First-principles data

At the GGA-PBEsol level, Ru$_{6}$Sc$_{5}$Zr in Immm shows a ΔH$_{f}$ of -0.54 eV/atom. According to r2SCAN meta-GGA, a (110) film of Ru4CuAl5 (about 9 Å thick ({310} on the underlying cubic axes)) has a WF of 4.34 eV.